First-principles data

(001)-oriented monoclinic Na2Sr4(O2)5 surface [No. 12] by DFT (r2SCAN) (remark: perhaps lowered by a distortion) -> surface energy 0.37 J/m²
(110)-oriented monoclinic Hf8C2O surface [No. 12] by DFT (r2SCAN) -> surface energy 2.09 J/m²
BaNb2MoO6 [Cmcm], (001) surface by DFT (r2SCAN) (remark: may be polar) -> surface energy 1.40 J/m²
(110)-oriented tetragonal Rh2InGa surface [No. 123] by DFT (r2SCAN) -> surface energy 1.47 J/m²